TiNbCo<sub>6</sub> in P4/mmm by PET-OMat-S (machine-learned potential) => softest optical mode frequency at q = 0 (negative if unstable) 156.7 cm⁻¹
CuAl2-type Zr<sub>2</sub>Rh, -2.25% biaxial strain parallel to (001) by r2SCAN => softest optical mode frequency at q = 0 (negative if unstable) 99.30 cm⁻¹
Al<sub>2</sub>AsSb in P4/mmm, P = 4 GPa by LDA => softest optical mode frequency at q = 0 (negative if unstable) -50.25 cm⁻¹
SnGeSi2O8 in P3m1 by rigid-ion Morse (force field) => softest optical mode frequency at q = 0 (negative if unstable) -190.7 cm⁻¹
GeSi<sub>4</sub>C<sub>5</sub> in P3m1 by PET-MAD-S 1.6 (machine-learned potential) => softest optical mode frequency at q = 0 (negative if unstable) 133.7 cm⁻¹
InGa<sub>3</sub>P<sub>4</sub> in Amm2, same cell size and shape as InGa<sub>3</sub>As<sub>4</sub> by SevenNet-0 (machine-learned potential) => softest optical mode frequency at q = 0 (negative if unstable) 75.93 cm⁻¹
TaMoRu3Co3 in Pm by SevenNet-l3i5 (machine-learned potential) => softest optical mode frequency at q = 0 (negative if unstable) 58.49 cm⁻¹
YGaAlN3 in Imm2, on the lattice of ScGaAlN3 by PBE => softest optical mode frequency at q = 0 (negative if unstable) -139.7 cm⁻¹, one-third of the trace of the high-frequency dielectric tensor 7.749, static refractive index n(0) averaged over directions 2.784
Sc<sub>4</sub>InAlN<sub>6</sub> in C2/m, under uniaxial strain of +2% in the [001] direction by PBE => softest optical mode frequency at q = 0 (negative if unstable) 125.1 cm⁻¹
OsMnO<sub>4</sub> in Cmmm by PET-OMat-S (machine-learned potential) (remark: doubtful: it relaxed to a cell whose proportions differ from the given one's by over 8%) => softest optical mode frequency at q = 0 (negative if unstable) 113.7 cm⁻¹
KBiTi<sub>2</sub>O<sub>6</sub> in P4/mmm by PBE => softest optical mode frequency at q = 0 (negative if unstable) -179.3 cm⁻¹, one-third of the trace of the high-frequency dielectric tensor 7.633
Ga<sub>2</sub>AlP<sub>3</sub> in P3m1 by MACE-MPA-0+D3(BJ) (machine-learned potential) => softest optical mode frequency at q = 0 (negative if unstable) 48.01 cm⁻¹
CdZnSe<sub>2</sub> in P3m1 by Stillinger-Weber (force field) => softest optical mode frequency at q = 0 (negative if unstable) 73.70 cm⁻¹
AlYO3 in P3m1, at 4 GPa by PET-OMAD-S+D3(BJ) (machine-learned potential) => softest optical mode frequency at q = 0 (negative if unstable) 154.1 cm⁻¹
Na2Au2TeSe in P4mm by r2SCAN => softest optical mode frequency at q = 0 (negative if unstable) -77.39 cm⁻¹
TiSi in Cmmm, -2.4% uniaxial strain along [001] by PBE => softest optical mode frequency at q = 0 (negative if unstable) 129.8 cm⁻¹
CsTlAs<sub>2</sub>F<sub>12</sub> in P-1 by PBEsol => softest optical mode frequency at q = 0 (negative if unstable) 28.49 cm⁻¹
HfTaSi<sub>4</sub> in F222 by PET-OMat-S (machine-learned potential) => softest optical mode frequency at q = 0 (negative if unstable) 121.8 cm⁻¹
GaS, atomically thin sheet, ε<sub>yy</sub> = +1.6%, other strain components zero, y in-plane and ⊥ shortest lattice vector by PBE => softest optical mode frequency at q = 0 (negative if unstable) 68.94 cm⁻¹
InGaSe<sub>2</sub> in P-3m1 by r²SCAN+rVV10 => softest optical mode frequency at q = 0 (negative if unstable) 14.79 cm⁻¹
wurtzite BAs in P6<sub>3</sub>mc by MACE-MPA-0 (machine-learned potential) => softest optical mode frequency at q = 0 (negative if unstable) 135.7 cm⁻¹
fcc ScH<sub>2</sub>, +1% biaxial strain parallel to (001) by PBEsol => softest optical mode frequency at q = 0 (negative if unstable) 1005 cm⁻¹
Ge3Si in P3m1, -1.5% uniaxial strain along [0001] by GFN1-xTB (tight binding) => softest optical mode frequency at q = 0 (negative if unstable) 52.23 cm⁻¹
r-BN in R3m by vdW-DF-cx => softest optical mode frequency at q = 0 (negative if unstable) 697.2 cm⁻¹
CuPt-ordered InGaSb<sub>2</sub> in R3m, -2.4% biaxial strain parallel to (0001) by PBE => softest optical mode frequency at q = 0 (negative if unstable) 35.01 cm⁻¹
Hf2S3Se in P3m1 by MACE-MPA-0+D3(BJ) (machine-learned potential) => softest optical mode frequency at q = 0 (negative if unstable) 21.97 cm⁻¹
Ta<sub>2</sub>O<sub>5</sub> in Cmmm, -2% biaxial strain parallel to (100) by PBE => softest optical mode frequency at q = 0 (negative if unstable) -124.6 cm⁻¹, one-third of the trace of the high-frequency dielectric tensor 5.354, static refractive index n(0) averaged over directions 2.314; vs experimental value: unstrained Ta2O5 (phase not stated): electronic permittivity 4.84 (refractive index squared), refractive index 2.24 (single crystal, at 514.5 nm)
SnSSe, atomically thin sheet by PBEsol => softest optical mode frequency at q = 0 (negative if unstable) -102.6 cm⁻¹
Pd<sub>3</sub>Au in Pm-3m, same cell size and shape as Ag<sub>3</sub>Au by PBEsol => softest optical mode frequency at q = 0 (negative if unstable) 102.4 cm⁻¹
cubic BaZrO<sub>3</sub> by CHGNet 0.3.0 (machine-learned potential) => softest optical mode frequency at q = 0 (negative if unstable) 106.8 cm⁻¹
InSnTe<sub>2</sub> in P4/mmm, +1% biaxial strain parallel to (001), zero out-of-plane strain by r2SCAN => softest optical mode frequency at q = 0 (negative if unstable) 12.10 cm⁻¹
LaFePS in P4/nmm by MACE-MPA-0 (machine-learned potential) => softest optical mode frequency at q = 0 (negative if unstable) 86.37 cm⁻¹